Simulation summary

[HSE] Zr on the Hf sublattice at the (-111) twin boundary of monoclinic HfO2, in charge state 0, with 1.32 nm² of boundary area per solute atom (remark: not checked against measurements): segregation energy at the most stable site, relative to a substitutional site in bulk HfO2 (negative = favorable segregation) = -0.10 eV